chalcopyrite ZnSiP2: theory against experiment

### Formation energy
| source | value | notes |
|---|---|---|
| r²SCAN+SOC | -0.403 eV/atom | calculated |
| DFT (PBEsol) | -0.318 eV/atom | calculated |
| OFR2 | -0.351 eV/atom | calculated |
| DFT (PBE) | -0.337 eV/atom | calculated |
| optB86b-vdW | -0.325 eV/atom | calculated |
| HSE06 hybrid DFT | -0.391 eV/atom | calculated |
| r²SCAN+rVV10 | -0.395 eV/atom | calculated |
| MACE-MPA-0 (machine-learned potential) | -0.333 eV/atom | calculated |
| r2SCAN meta-GGA | -0.403 eV/atom | calculated |
| PET-MAD-S 1.6+D3(BJ) (machine-learned potential) | -0.406 eV/atom | calculated |
| revPBE+D3 | -0.289 eV/atom | calculated |
| DFT-LDA | -0.335 eV/atom | calculated |
| rMS-RPBEl | -0.301 eV/atom | calculated |
| PBE0 | -0.397 eV/atom | calculated |
| lab | -123.9 kJ/mol, or -0.321 eV/atom | formation enthalpy |

### Static dielectric constant
| source | value | notes |
|---|---|---|
| B3LYP | 10.8 | calculated |
| revPBE | 12.4 | calculated |
| HSE06+D3 | 10.4 | calculated |
| HSE06 hybrid DFT | 10.6 | calculated |
| r²SCAN+D4 | 11.2 | calculated |
| DFT-LDA | 12.4 | calculated |
| r²SCAN0 | 10.1 | calculated |
| r2SCAN meta-GGA | 11.2 | calculated |
| DFT (PBEsol) | 12.5 | calculated |
| DFT (PBE) | 12.4 | calculated |
| PBE0 | 10.4 | calculated |
| r²SCAN+D3(BJ)-ATM | 11.15 | calculated |
| PBE+D3 | 12.1 | calculated |
| revPBE+D3 | 11.9 | calculated |
| lab | 11.2 | - |

### Electron mobility at 300 K
| source | value | notes |
|---|---|---|
| PBEsol on HSE06 bands + spin-orbit coupling | 602.3 cm²/(V s) | calculated |
| lab | 100 cm²/(V s) | n-type, 1e17-1e18 cm-3 |